BaLaAu2Zn2 in #164
functional: r²SCAN+SOC
density of states within about 0.2 eV of the Fermi energy: 0.598 states/eV per atom

LiTiRuP in F-43m
functional: M08-SO
calculated band-gap energy: 4.18 eV

MgTl2SiTe4 in #121, under uniaxial strain of -3% in the [100] direction
functional: AM05
volume per atom: 30.6 Å3/atom

WC-type MoC, under biaxial strain of +1% in the (0001) plane
functional: PET-OMAD-S (machine-learned potential)
softest optical mode frequency at q = 0 (negative if unstable): 568.1 cm-1